Crystal, System, Theory, Remark, Sphere-integrated magnetic moment on the HCl fragment after 355.3 fs [Bohr magnetons], Sphere-integrated magnetic moment on the HCl fragment after 434.8 fs [Bohr magnetons]
"surface of amorphous HfO2, initially bare, with 10.0 HCl per nm² added", "recoil ejection of HCl from the surface, centre-of-mass kick of 0.4014 eV on HCl away from the surface along its normal, not covalently bonded, Cl lying 1.31 Å below the highest atom, 1.19 nm² cell, 0 K, single run", r²SCAN molecular dynamics, "may be off, as the trajectory didn't conserve energy well; a learned potential made the glass", 0.00, 0.00